Computed values

HSE run on HfAuAg (P4/nmm, #129), Ag_Au^0, 24-atom cell, from the pure elements (remark: doubtful: it includes the strain energy of another functional's geometry) finished: formation enthalpy = 0.80 eV
PET-MAD-S 1.6 (machine-learned potential) run on Ti3AuH3 (Pm-3n, #223), Ti_Au^0, 28-atom cell, from the pure elements finished: formation enthalpy = 1.36 eV
r²SCAN run on Hf4ZrCN4 (I4mm, #107), C_i^0, 50-atom cell, from the pure elements (remark: doubtful) finished: formation enthalpy = 4.08 eV
WC run on Ti4Al3 (Cmmm, #65), V_Ti^0 (15-fold site), 28-atom cell, Al-rich (remark: doubtful: it includes the strain energy of another functional's geometry) finished: formation enthalpy = 3.02 eV
LDA run on La8RhGe5 (I-4, #82), Rh_La^0 (9-fold site), 28-atom cell, from the pure elements (remark: doubtful: it includes the strain energy of another functional's geometry) finished: formation enthalpy = 1.78 eV
HSE run on PdFeCl4 (I-4), neutral Cl vacancy, 24-atom cell, from the pure elements (remark: doubtful: it includes the strain energy of another functional's geometry) finished: formation enthalpy = 1.95 eV
GGA-PBEsol run on Hf4IrZn3 (Pmmm, #47), V_Hf^0 (next to 6 Hf, 2 Ir and 6 Zn), 32-atom cell, from the pure elements finished: formation enthalpy = 1.51 eV
r²SCAN+SOC run on MgRh4In3 (I4/mmm, #139), Mg_In^0 (site 1 of 2), 32-atom cell, from the pure elements (remark: doubtful: it includes the strain energy of another functional's geometry) finished: formation enthalpy = 0.11 eV
HSE run on Sr2TiOsO6 (Fm-3m, #225), V_O^0, 40-atom cell, from the pure elements (remark: doubtful: it includes the strain energy of another functional's geometry) finished: formation enthalpy = 4.25 eV
r²SCAN run on CsSrSbBr6 (P312, #149), V_Br^0, 27-atom cell, from the pure elements finished: formation enthalpy = 2.61 eV
MACE-MPA-0 (machine-learned potential) run on MgPdCuO4 (Imma, #74), Mg_Pd^0, 28-atom cell, from the pure elements finished: formation enthalpy = -4.33 eV
OFR2 run on Sc5SbBi4 (Immm), neutral Cu interstitial, 30-atom cell, from the pure elements (remark: doubtful: it includes the strain energy of another functional's geometry) finished: formation enthalpy = 0.33 eV
HSE run on Ca2IrSi (R3m, #160), V_Ca^0 (site 2 of 2), 28-atom cell, from the pure elements (remark: doubtful: it includes the strain energy of another functional's geometry) finished: formation enthalpy = 2.45 eV
GGA-PBEsol run on MgTa2S4 (Imm2), neutral S-on-Mg antisite, 35-atom cell, from the pure elements finished: formation enthalpy = 1.89 eV
MACE-MPA-0 (machine-learned potential) run on In8P6AsSb (Amm2, #38), V_In^0 (next to 1 As, 2 P and 1 Sb), 32-atom cell, from the pure elements finished: formation enthalpy = 1.97 eV
GGA-PBEsol run on Ta2Nb6AsP7 (Pm, #6), V_P^0 (site 1 of 7), 32-atom cell, from the pure elements finished: formation enthalpy = 4.42 eV
r²SCAN run on Fe14CoNi (Cmmm, #65), Co_Fe^0 (site 1 of 6), 32-atom cell, from the pure elements finished: formation enthalpy = -0.49 eV
r²SCAN run on TiSi7C8 (Cm), neutral C vacancy (site 4 of 8), 32-atom cell, from the pure elements finished: formation enthalpy = 4.42 eV
PET-OMat-S (machine-learned potential) run on TiCu3S4 (I-42m, #121), V_Ti^0, 32-atom cell, from the pure elements finished: formation enthalpy = 5.58 eV
HSE run on Pd4Au2Ag (P1), neutral Au vacancy (next to 2 Ag, 2 Au and 8 Pd), 28-atom cell, from the pure elements (remark: doubtful: it includes the strain energy of another functional's geometry) finished: formation enthalpy = 1.57 eV
HSE run on ZnPbTi4N2 (P-6m2, #187), V_Ti^0 (site 1 of 2), 32-atom cell, from the pure elements (remark: doubtful: it includes the strain energy of another functional's geometry) finished: formation enthalpy = 3.36 eV
GGA-PBEsol run on Pt4PdCu4 (I4/mmm, #139), V_Cu^0, 27-atom cell, from the pure elements finished: formation enthalpy = 1.51 eV
GGA-PBEsol run on MnPdP (P4/nmm, #129), V_Mn^0, 24-atom cell, from the pure elements finished: formation enthalpy = 1.42 eV
r²SCAN run on Ti2VC (P63/mmc, #194), v_C^0, 32-atom cell, from the pure elements (remark: doubtful: the cells may differ in a second way, such as a distortion that only some of them made, so their differences needn't come from the stated change) finished: formation enthalpy = 2.04 eV